Q: What does PBE0-D3(BJ) give for the gas-phase reaction Sb(SMe)3 → Sb(SMe)2 + SMe (remark: not checked against measurements)?
A: The reaction enthalpy for bond cleavage at 298 K is 236.3 kJ mol⁻¹ and the reaction entropy ΔS_r (298 K, 1 bar) is 162 J/(mol K).

Q: What does r2SCAN with HSE06 band edges give for an interstitial B atom (Bᵢ) in Si₂ON₂ (Cmc2₁) (remark: a lower state may be missing; an unsure finite-size correction; the host's gap may be too narrow)?
A: The trap level E_t − E_v (3+/2+) is 1.28 eV and the trap depth E_c − E_t (3+/2+) is 5.34 eV.

Task: estimate the ωB97M-V//r2SCAN+rVV10 result for the reaction HCOOH → O2CH* + H* (by O-H scission) on amorphous Al₂O₃ with 7.2×10¹⁴ OH/cm² (in-plane cell area 1.11 nm²) (remark: r2SCAN+rVV10 missed its lab check on barriers; one patch of a glass that a learned potential made; the slab has a lower form).
Answer: E_TS − E(separated reactants) -0.98 eV

Task: estimate the r2SCAN+rVV10 result for N₂O adsorbed on an amorphous Si₃N₄ surface carrying 4.3 NH₂ and 4.3 NH groups per nm² (undissociated, 0.86 molecules/nm²) (remark: one small patch, and a learned potential made the glass; the surface is metastable, as it has a lower form).
Answer: smallest H-acceptor separation among surface-donated N-H···O hydrogen bonds 2.24 angstrom, largest change in nitrogen-nitrogen bond length on adsorption -0.003 angstrom and largest change in N–O bond distance upon adsorption 0.001 angstrom

Task: estimate the HSE06 result for Zr2CuGe4 (Cmcm) (r2SCAN structure, axes c < a < b).
Answer: G/A (ballistic) across (001) 0.370 ×10¹⁵ S/m², G/A (ballistic) across (100) 0.400 ×10¹⁵ S/m², G/A (ballistic) across (010) 0.177 ×10¹⁵ S/m², G/A (ballistic) across (110) 0.398 ×10¹⁵ S/m², G/A (ballistic) across (101) 0.348 ×10¹⁵ S/m² and G/A (ballistic) across (011) 0.369 ×10¹⁵ S/m²

Q: What does rev-vdW-DF2 give for Cl in place of one Si atom 3.0 Å below the Co/Si-terminated CoSi(100) surface (remark: this method missed its lab check on pure metals; the clean slab may be magnetic)?
A: The Cl_Si defect formation energy with chemical potentials fixed by gas-phase HCl minus ½ H₂ for Cl and the elemental solid for Si is 4.42 eV.

Task: estimate the r2SCAN result for an In atom (bonded to 5 O at 2.03 to 2.30 Å) in low-density amorphous InGaZnO₄ (4.75 g/cm³) (pristine structure from quench run 8) (remark: such values missed their lab check, which had only other elements; a learned potential made the glass).
Answer: ¹¹⁵In quadrupolar coupling constant C_Q -179 MHz and quadrupolar asymmetry 0.75

Task: estimate the r2SCAN+rVV10 result for a Si atom (in Cl3H2HfO3Si; bonded to O and 3 Cl) of the adsorbed product of the step Hf-O-H* + SiCl4 → Hf-O-SiCl3* + HCl (earlier: HfCl4 binds at O-H and loses Cl as HCl, then H2O replaces the grafted group's Cl with OH, releasing HCl (three times)) on α-cristobalite SiO2(101) with 4.9 single silanols per nm² (coverage 0.61 per nm²) (remark: the product may have lower forms).
Answer: d(Si–O) 1.60 angstrom, shortest Si–Cl bond length 2.03 angstrom, maximum bond distance r_max(Si–Cl) 2.04 angstrom and height relative to the topmost heavy atom of the surface before adsorption 2.5 angstrom

Task: estimate the r2SCAN+rVV10 result for t-phase ZrO₂ (P42/nmc) with 6.25% Ga (cation-site basis) and 1.56% compensating O vacancies (O-site basis) (in-plane cell vectors of the polar phase's (001) plane scaled by 0% biaxial strain, own orientation of lowest energy, one special quasi-random Zr₃₀Ga₂O₆₃ cell).
Answer: volume/cation 33.65 Å3 and σ_∥ (mean in-plane stress, tensile positive) 1.1 GPa

Q: What does PBE0-D3(BJ) give for the gas-phase reaction SiHCl3 + HF → SiFCl3 + H2?
A: The absolute value of the TS imaginary frequency is 1107 cm⁻¹, the F-H distance of the breaking bond at the TS is 1.189 angstrom, the Si-H distance of the breaking bond at the TS is 1.662 angstrom, the d(H-H) of the forming bond in the transition state is 0.988 angstrom and the transition-state Si-F bond length (bond being formed) is 1.889 angstrom.

Q: What does PBEsol give for the B step (close-packed, with a triangular microfacet) on the (111) surface of NiSi2 (fluorite structure, unreconstructed, terrace ending in a whole Si-Ni-Si layer, one layer high, from the vicinal (331) surface with terraces 7.7 Å wide, third lowest-energy edge termination in PBEsol at midway chemical potentials, whose least coordinated atom is Si with 4 neighbours, with 1 more Si atom per period than the crystal and its terraces would have) (remark: the same calculation in r2SCAN+rVV10 missed its lab check)?
A: The step-edge formation energy per repeat (Δμ at the centre of the window between the elemental limits) is 982 meV, the step energy per unit length at chemical potentials midway between the pure-element limits is 257.5 meV/Å, the formation energy per step period at the chemical potential of elemental nickel is 1320 meV and the formation energy per step period at the chemical potential of elemental silicon is 644 meV.

Task: estimate the PBEsol + Boltzmann transport result for Nb2AlC MAX phase (P63/mmc) (remark: the same calculation in r2SCAN missed its lab check).
Answer: a-axis electron mean free path at 295 K, ρλ/ρ_ph 8.35 nm, phonon-limited electron mean free path at 295 K along the c axis, calculated as ρλ divided by the phonon-limited resistivity 6.94 nm, current-weighted electron mean free path along the a axis at 295 K 9.45 nm and current-weighted average electronic mean free path in the c direction at 295 K 7.78 nm

Task: estimate the collision-limit rate theory on PW6B95-D3(BJ)//ωB97X-D3(BJ) result for the gas-phase protolysis Pt(acac)2 + CH3OH → Pt(CH3O)(acac) + Hacac (Hacac: acetylacetone (enol), acac: acetylacetonate) (remark: the same calculation in ωB97M-V missed its lab check on rates; no saddle was found, and the real rate may be far lower).
Answer: log10 k_∞ at 100 °C (upper limit, k_∞ in cm³ molecule⁻¹ s⁻¹) -34.2, log10 k_∞ at 200 °C (upper limit, k_∞ in cm³ molecule⁻¹ s⁻¹) -28.3, log10 k_∞ at 300 °C (upper limit, k_∞ in cm³ molecule⁻¹ s⁻¹) -24.5 and log10 k_∞ at 400 °C (upper limit, k_∞ in cm³ molecule⁻¹ s⁻¹) -21.8

Q: What does LAK ΔSCF on r2SCAN geometries give for a Ga atom (neighbours O at 1.80, 1.82, 1.83 and 1.88 Å; nearest metal Ga at 2.90 Å; 2.25 Å from the defect) at interstitial H (charge +1; as a hydroxyl; nearest metals Ga at 2.2 Å, Zn at 2.4 Å, Zn at 2.5 Å, Zn at 2.6 Å and Ga at 2.7 Å) in amorphous oxide of Ga and Zn in the atomic ratio 1:1 (remark: not checked against measurements; a learned potential made the glass; without the cell's charged background, about 0.2 eV higher per unit of positive charge)?
A: The Ga 2p core-level shift (CLS) from the mean Ga binding energy in the pristine film is 0.73 eV.

Q: What does PBEsol give for zinc blende AlN with Sc on 16.7% of the cation sites (stress-free, one quasi-random Al40Sc8N48 cell) (remark: not checked against measurements)?
A: The ΔE relative to wurtzite is 44.5 meV per formula unit.

Q: What does r2SCAN give for the 7 In atoms in non-crystalline In–Ga–Zn oxide with [In]:[Ga]:[Zn] = 1:3:6 (pristine structure from quench run 1) (remark: not checked against measurements; a learned potential made the glass)?
A: The initial-state σ(ΔE_B) of In 1s across atoms is 0.27 eV, the minimum initial-state In 1s binding energy shift relative to the mean is -0.34 eV and the maximum initial-state In 1s CLS (site BE minus the atoms' mean BE) is 0.46 eV.

Q: What does LAK on r2SCAN geometries give for an O atom (neighbours In at 2.16 Å (which has 5 O), In at 2.16 Å (5 O), In at 2.23 Å (5 O), In at 2.28 Å (5 O); 2.29 Å from the defect) at an O vacancy (charge +2; the missing O was bonded to 4 In; nearest metals In at 2.2 Å, In at 2.4 Å, In at 2.4 Å, In at 2.7 Å and In at 4.0 Å) in amorphous In2O3 (remark: such values missed their lab check; a learned potential made the glass)?
A: The ¹⁷O QCC (C_Q) is 1.40 MHz and the quadrupolar asymmetry is 0.30.

Q: What does optB88-vdW//rev-vdW-DF2 give for the elementary step CH₂CO* + * → CH₂C* + O* on Ru(0001) (remark: not checked against measurements)?
A: The reaction energy relative to isolated adsorbed species, without coadsorbate interactions is -1.09 eV.

Task: estimate the HSE06 on r2SCAN geometries result for an O atom (bonded to 1 In, 1 Ga and 1 Zn at 1.81 to 2.12 Å) in non-crystalline In–Ga–Zn oxide with [In]:[Ga]:[Zn] = 1:2:1 (pristine structure from quench run 1) (remark: such values missed their lab check; a learned potential made the glass).
Answer: ¹⁷O QCC (C_Q) 5.27 MHz

Q: What does r2SCAN give for wurtzite AlN with Zn on 8.33% of the cation sites and Si on 8.33% of the cation sites ((0001) film at +1% biaxial strain, one quasi-random Al40Zn4Si4N48 cell) (remark: the same calculation in r2SCAN+rVV10 missed its lab check)?
A: The piezoelectric coupling coefficient k_t^2 is 7.1 %.

Task: estimate the r2SCAN with HSE06 band edges result for an interstitial Zn atom (Znᵢ) in HfSiO₄ (I4₁/amd) (remark: a lower state may be missing; the host's gap may be too narrow; the carriers probably lie mostly on the host's atoms).
Answer: trap level E_t − E_v (2+/0) 5.10 eV, trap depth E_c − E_t (2+/0) 2.15 eV, trap level E_t − E_v (0/2-) 5.96 eV and trap depth E_c − E_t (0/2-) 1.28 eV

Task: estimate the DD-PBE0 result for Cl interstitial in amorphous In-Ga-O (In:Ga = 1:1) (at a site where it rests at charge -1 as a chloride ion, with Cl bonded to In at 2.63 Å, In at 2.67 Å, Ga at 2.70 Å, Fermi level at the conduction band minimum, against ½Cl2) (remark: a learned potential made the glass; not checked against measurements; one site in one model).
Answer: E_f (q = -1) -1.26 eV

Task: estimate the LDA on r2SCAN+rVV10 geometries result for (001)-oriented polar orthorhombic Hf₀.₅Zr₀.₅O₂ (space group Pca2_1) between short-circuited (110)-oriented molybdenum electrodes (8 cation planes thick, ordered alloy, bcc Mo strained to fit the film, abrupt single-domain model, polarization counted from cubic fluorite, with 1/2 O added for each outermost cation at its top interface, at the top electrode) (remark: the same calculation in r2SCAN+rVV10 missed its lab check; includes any change in the interface's bonding).
Answer: electron barrier with polarization pointing away from the electrode minus that with it pointing toward the electrode -0.08 eV

Task: estimate the ωB97M-V/C-PCM//B3LYP-D4 result for the aqueous cleavage of the In-O bond of In(OH)2(H2O)-OSn(OH)3 (a cluster model of an oxide of In, Ga, Zn or Sn, such as IGZO or ITO) by oxalic acid (3 further explicit waters, etchant at 1 mol/L, a path on which the metal first binds the new group) (remark: this method missed its lab check; the metal has fewer neighbors than in many solids, so may react far more easily than its film; the metal may hold too few waters; ωB97M-V's barriers on metals are below measured ones; forms with a further bridge, which can be much lower, were left out).
Answer: maximum Gibbs energy rise from the reactants or any minimum to a later transition state at 25 °C 53.9 kJ mol⁻¹ and log10 of the Eyring rate constant per bond (s⁻¹) at 25 °C and 1 M etchant 3.4